Calculated properties

amorphous indium gallium zinc oxide with an atomic ratio of In:Ga:Zn = 3:2:1, O atom (bonded to 3 In; 3.05 Å from the defect) at interstitial H (charge -1; as a hydroxyl; nearest metals Ga at 2.6 Å, In at 2.7 Å, In at 2.8 Å, In at 3.0 Å and In at 3.4 Å); r2SCAN (remark: such values missed their lab check; a learned potential made the glass; it may ionize in a larger cell; metals trap two of the electrons, and in HSE06 such forms are almost never as stable as charge +1); ¹⁷O quadrupole coupling constant (C_Q): 5.54 MHz; asymmetry η_Q of the quadrupole coupling tensor: 0.54
Si₃₂C₁₆O₄₈H₃₂ model of organosilicate glass (SiCOH) in which one bridge in four is CH₂, reaction Si-C + HBr → Si-Br + H-C of one molecule with one Si-C bond, at one 1.85 Å bond picked as typical, with the attacked Si bonded to 2 O and 2 C, and the leaving C to 2 H and 2 Si at angles of 109°, 109° and 110° to the bond; r2SCAN+rVV10 (remark: not checked against measurements; the glass is a bond-switching model); initial-state energy (molecule next to the bond) referenced to the free gas and the bare glass: 0.22 eV
clean β-Ga₂O₃(010) surface, surface Ga atom (bonded to 5 O, and to O of the adsorbate; 1.6 Å below the adsorbate-free surface's top heavy atom) beside intact adsorbed acetic acid, coverage 0.73 per nm²; PBEsol ΔSCF on r2SCAN+rVV10 geometries (remark: its lab check passed, but had no case like this; the surface is metastable, as it has a lower form; at best metastable, as a reacted form is lower; a bond of the surface opens); gallium 2p3/2 core-electron binding energy shift (ΔCEBE) from the same level in the substrate: 0.03 eV
zinc blende SiGe, C–vacancy defect pair (C_Si–V_Ge), an ordered alloy, net spin 0 μB at charge 0 and 1 μB at charge -1; HSE06 (remark: the same atoms are lower as another defect; the spin is unsure; may be a broken-symmetry spin state; other motions may carry the capture; such barriers missed their lab check, and real ones can be far lower); electron capture barrier from Marcus theory (initial charge state 0): 0.14 eV
w-aluminium nitride, substitutional Mn on the Al site (Mn_Al), charge -1, spin 5/2, about C3v symmetry, nucleus: Al with 4 N at 1.89 Å, 4.99 Å from the atom with the most spin; r2SCAN on HSE06 geometries (remark: the isotropic part lacks core polarization); ²⁷Al Fermi contact coupling A_iso: 1.65 MHz; b(²⁷Al) = (A_∥ − A_iso)/2: 0.27 MHz
Br loss from SiHBr₂* to give SiHBr* and Br* on the Si-terminated (210) facet of HfSi (axis convention b < c < a); rev-vdW-DF2 (remark: not checked against measurements); ΔE_r (each adsorbed species calculated separately): -0.29 eV
bare Si(111)-(2×2) with adatoms and rest atoms, etch step COF2(g) → COF (on 1 Si) + F (on 1 Si) (COF2 breaking its C-F bond), 1.54 nm² cell; RPBE//r2SCAN+rVV10 (remark: not checked against measurements); adsorption energy before reaction (negative if bound): 0.05 eV; energy of reaction, separated reactants to product: -2.78 eV
perovskite BaTiO₃ with 1 Mg substituting for Ti and 1 O vacancy per 8 formula units, lowest arrangement found, stress-free, space group Cm, pseudocubic axes a ≤ b ≤ c; PBEsol on r2SCAN+rVV10 geometries (remark: not checked against measurements); mean Born effective charge Z*_aa of Ba: 2.69 e; mean Born effective charge Z*_bb of Ba: 2.69 e; average c-axis Born charge of barium: 2.91 e; mean Born effective charge Z*_aa of Ti: 6.20 e; mean Born effective charge Z*_bb of Ti: 6.20 e; average c-axis Born charge of titanium: 5.41 e
low-density a-InGaZnO₄ (ρ = 4.75 g/cm³), In atom (bonded to 5 O; 3.36 Å from the defect) at an O vacancy (charge +2; the missing O was bonded to 2 Ga and 2 Zn; nearest metals Ga at 1.7 Å, Zn at 2.1 Å, Ga at 2.5 Å, Zn at 2.7 Å and Ga at 3.1 Å); LAK on r2SCAN geometries (remark: such values missed their lab check, which had only other elements; a learned potential made the glass; includes a lasting rearrangement of the glass); ¹¹⁵In C_Q: -411 MHz
bare cobalt (0001) substrate, band of the in-plane vibration of H bonded to three Co (2 modes per cell) at the reacting site after the step aniline → NHPh* + H* (aniline dissociates at a bond to H), 0.8 nm² cell; r2SCAN+rVV10 (remark: such values missed their lab check in r2SCAN+rVV10; the product may have lower forms); intensity-weighted band center in the harmonic approximation: 856 1/cm; harmonic freq. (deuterated, H → D): 607 1/cm
bare iridium (111) substrate, band of the bend of CH bonded to two C and Ir (mixed with the C-C stretch of CH bonded to two C and Ir; the 4th highest in wavenumber of 5 such; 4 modes per cell) at the reacting site before the step C5H5* + H* → CpH (earlier: CpH dissociates at a bond to H), 1.0 nm² cell; r2SCAN+rVV10 (remark: such values missed their lab check in r2SCAN+rVV10); intensity-weighted band center in the harmonic approximation: 946 1/cm; harmonic freq. (deuterated, H → D): 759 1/cm
the gas-phase dissociative ionization e⁻ + BCl2(hmds) → BCl(hmds) + Cl⁺ + 2 e⁻, hmds: bis(trimethylsilyl)amido; r2SCAN-D4//ωB97X-D3(BJ) (remark: not checked against measurements); thermochemical onset at 0 K: 17.81 eV
SiBr₄ + TiCl₄ → SiBr₃Cl + TiBrCl₃ (gas-phase ligand exchange); PBE0-D3(BJ)//ωB97X-D3(BJ) (remark: not checked against measurements); enthalpy of reaction at 298 K: -5.3 kJ/mol
the gas-phase ligand exchange PtH2(CH3)Cp + BH3 → PtH3Cp + BH2CH3; CCSD(T)//ωB97X-D3(BJ) (remark: not checked against measurements); enthalpy of reaction at 298 K: -76.9 kJ/mol
SiHCl₃ adsorbed on the clean GaN(101̄0) surface, coverage 1.01 per nm², reacted: split into SiHCl2 (on Ga and N) and Cl (on Ga), 1 Si-Cl bond opened; RPBE-D3//r2SCAN+rVV10 (remark: not checked against measurements; other products may be lower); energy change on reactive adsorption of the gas-phase molecule (negative if exothermic): -2.78 eV
Zr [P63/mmc], F trapped at a vacancy, vacancies in equilibrium, under 1 bar of F2, if no compound forms; RPBE on rescaled r2SCAN geometries (remark: not checked against measurements; beyond the dilute limit, so only a formal value); log₁₀ solubility of F (F/host atomic ratio) at 100 °C: 21.4; log₁₀ solubility of F (F/host atomic ratio) at 400 °C: 10.4; log₁₀ solubility of F (F/host atomic ratio) at 800 °C: 5.4
the reaction 1/3 [CuI]3(g) + 1/8 Si2H6(g) → Cu(s) + 1/4 SiI4(g) + 3/8 H2(g); RPBE//rev-vdW-DF2 (remark: this method missed its lab check, putting depositions too far uphill); ΔE_elec of reaction: -0.23 eV; thermodynamic driving force as ΔG of reaction at 200 °C, each gas at 1 bar: -0.22 eV; thermodynamic driving force as ΔG of reaction at 300 °C, each gas at 1 bar: -0.22 eV; thermodynamic driving force as ΔG of reaction at 400 °C, each gas at 1 bar: -0.21 eV
the reaction CH3CH2CH3* → CH3CHCH3* + H* on Al/Cu-terminated η2-CuAl(001) (axes b < c < a); optB88-vdW//rev-vdW-DF2 (remark: the same calculation in rev-vdW-DF2 missed its lab check); forward activation barrier from the adsorbed reactant: 1.33 eV; transition-state energy referenced to the vapor-phase reactant: 0.96 eV
an O vacancy with added H and F near the interface of amorphous SiO2 on amorphous InGaZnO4, 0.3 Å into the amorphous SiO2 from interface 1; HSE06 (remark: one site in one model; a nearby site is lower; a lower state of another sort isn't counted; not checked against measurements); E_b (>0 bound, free-atom H and F reference), q = +2 conserved: 8.79 eV; binding energy relative to free H and F atoms, positive for bound, Fermi level at the valence-band edge (E_F = E_VBM) of amorphous InGaZnO₄: 8.79 eV; binding energy of one H and one F atom with respect to free atoms, positive for bound, Fermi level at the middle of the amorphous InGaZnO₄ band gap: 8.79 eV; dissociation energy into a free H atom plus a free F atom, Fermi level at the CBM of amorphous InGaZnO₄: 8.79 eV
m-zirconium oxide, Nb–Sr defect pair (Nb_Zr–Sr_Zr), charge -2, spin 1/2, about C1 symmetry, nucleus: Zr with 7 O at 2.06 to 2.27 Å, 3.41 Å from the atom with the most spin; r2SCAN on HSE06 geometries; local spin population from Voronoi analysis: 0.010 electrons
corundum (aluminium oxide), substitutional Pt on the Al site (Pt_Al), net spin 2 μB at charge -1 and 1 μB at charge -2; r2SCAN + one-dimensional multiphonon theory with HSE06 coupling (remark: one charge is never the lowest (negative U); other routes probably dominate; such values missed their lab check badly, and real capture can be far faster); direct multiphonon-emission cross section for conduction-band electron capture at 300 K, q = -1: 1.2e-17 cm²
TiSi2 [Fddd], randomly placed F atoms on Si sites, 2.9 per 100 lattice sites, or 4% of the Si sites, atoms at rest, averaged over directions; PBEsol + Kubo-Greenwood; residual (zero-temperature) resistivity: 80.4 micro-ohm cm; residual resistivity per unit defect concentration: 28 μΩ cm per % of sites
amorphous ternary oxide containing gallium and zinc in a mole ratio of 1 to 2, O atom (bonded to 1 Ga and 2 Zn at 1.79 to 1.96 Å) (the lower in coupling of 2 such), defect-free, quenched sample 6; LAK on r2SCAN geometries (remark: such values missed their lab check; a learned potential made the glass); ¹⁷O quadrupole coupling constant (C_Q): 4.39 MHz
HfSSe/HfSe₂ heterobilayer (HfSSe on top, ordered S-Hf-Se from the bottom) under interlayer sliding from AbC AbC to AbC BcA stacking, sites lettered from the bottom, anions in capitals, strained to a common lattice; LDA (remark: not checked against measurements); lattice parameter: 3.645 Å
rhombohedral lanthanum aluminum oxide, Ca–Hf defect pair (Ca_La–Hf_Al), charge 0, atom: Hf with 6 O at 2.00 to 2.04 Å, part of the defect; r2SCAN; net Bader charge on Hf in the ground state: 2.53 e
[Cu(C₆H₅N₃)₂(H₂O)]+ in water, T-shaped, singlet, ligand bound by 2 ring N, protonated at ring N ×2; ligand, in any protonation state: benzotriazole; B3LYP-D4/C-PCM with no outer waters; harmonic frequency of the highest-energy normal mode: 3827 1/cm
β-trisilicon tetranitride [P6₃/m], P–vacancy defect pair (P_Si–V_N), on the N site with 3 Si neighbours at a mean 1.74 Å, net spin 0 μB at charge +2 and 1 μB at charge +1; HISS (remark: one charge is never the lowest (negative U); such values missed their lab check); Franck–Condon relaxation energy in charge state +2 after a vertical transition from charge state +1: 2.10 eV; Franck–Condon relaxation energy in charge state +1 after a vertical transition from charge state +2: 1.00 eV
adsorbed Al atom on Al-precovered Rh(111), precoverage 11.4 × 10¹⁴ cm⁻², 1.57 nm² cell; optB88-vdW//rev-vdW-DF2 (remark: the same calculation in rev-vdW-DF2 missed its lab check on clean surfaces; the surface itself rearranges; the layer has a lower arrangement that the search missed; the search may have missed a lower arrangement of the layer); formation energy referenced to solid Al: -0.79 eV
cobalt substituting for aluminum at the Σ9 (221)[11̄0] symmetric tilt grain boundary in CsCl-type NiAl, substituting for Al 2.3 Å from the boundary plane, one solute atom per 0.74 nm²; r2SCAN (remark: not checked against measurements); energy change on moving the solute from a substitutional site in bulk NiAl to the segregation site: -0.07 eV
amorphous In-Zn oxide (In:Zn = 1:2), In atom (bonded to 5 O; 3.71 Å from the defect) at an O vacancy holding two H (charge 0; as two H on metals; the missing O was bonded to 2 In and 1 Zn; nearest metals Zn at 1.8 Å, In at 1.9 Å, In at 2.4 Å, In at 3.1 Å and Zn at 3.6 Å); HSE06 on r2SCAN geometries (remark: such values missed their lab check, which had only other elements; a learned potential made the glass); ¹¹⁵In C_Q: 156 MHz
polar orthorhombic hafnium dioxide [Pca2₁], substitutional N on the O site (N_O), on the O site with 3 Hf neighbours at a mean 2.10 Å, net spin 1 μB at charge +2 and 0 μB at charge +1, in a metastable form at charge +1; r2SCAN (remark: such energies were too low in their lab check); vertical optical emission energy, conduction band to defect, charge +2 before capture: 2.47 eV; vertical photoionization energy for electron emission from charge state +1: 4.79 eV; E_em^vert (h⁺ capture, initial q = +1): 0.15 eV; E_opt (vertical), hole photoionization to the valence band from charge +2: 2.47 eV
hcp-Ru STGB (112̄3)[11̄00] with Ni solute, one solute atom per 0.83 nm²; PBEsol (remark: the same calculation in r2SCAN missed its lab check); ΔE_seg for the most stable segregation site, bulk Ru substitutional reference (negative = attractive): -0.41 eV